DFT results

We ran DFT (r2SCAN) on tetragonal WSi₂ and found that its states at the Fermi level per eV per atom of its element (W 5d) is 0.13 and its states at the Fermi level per eV per atom of its element (Si 3p) is 0.029.
When La2MgZn4Si3 (P-4m2) is calculated with DFT (r2SCAN), the states at the Fermi level per eV per atom of its element (La 5d) is 0.46, the states at the Fermi level per eV per atom of its element (La 4f) is 0.089, the states at the Fermi level per eV per atom of its element (Zn 3d) is 0.007 and the states at the Fermi level per eV per atom of its element (Si 3p) is 0.12.
We ran DFT (r2SCAN) on SrIr₃B₂ (P6/mmm) and found that its states at the Fermi level per eV per atom of its element (Sr 4d) is 0.15, its states at the Fermi level per eV per atom of its element (Ir 5d) is 0.16 and its states at the Fermi level per eV per atom of its element (B 2p) is 0.096.
We ran DFT (r2SCAN) on CaMnAgP (P4/nmm) and found that its states at the Fermi level per eV per atom of its element (Ca 3d) is 0.39, its states at the Fermi level per eV per atom of its element (Mn 3d) is 1.07, its states at the Fermi level per eV per atom of its element (Ag 4d) is 0.032 and its states at the Fermi level per eV per atom of its element (P 3p) is 0.086.